- PbBiTe (P3m1, No. 156): r2SCAN+rVV10 solar absorptance of a flat surface 6 %, Q<sub>LSP</sub> (−ε′/ε″) at 532 nm 4.79, reflectivity at 532 nm 91 %, visible light transmittance of a film 10 nm thick 35 %
- Tl-1201 (TlSr<sub>2</sub>CuO<sub>5</sub>) (P4/mmm, No. 123): r2SCAN+rVV10 solar absorptance of a flat surface 73 %, Q<sub>LSP</sub> (−ε′/ε″) at 633 nm 0.00, reflectivity at 633 nm 21 %
- CsPt<sub>4</sub>Ge<sub>4</sub> (I4/m, No. 87): r2SCAN solar absorptance of a flat surface 54 %, Q<sub>LSP</sub> (−ε′/ε″) at 633 nm 0.00, reflectivity at 633 nm 48 %, visible light transmittance of a film 10 nm thick 23 %
- BaAu<sub>2</sub>Sn<sub>2</sub> (P4/nmm, No. 129): r2SCAN solar absorptance of a flat surface 39 %, Q<sub>LSP</sub> (−ε′/ε″) at 555 nm 0.33, reflectivity at 555 nm 55 %, visible light transmittance of a film 10 nm thick 34 %, polarization contrast in reflectance at 555 nm 14 points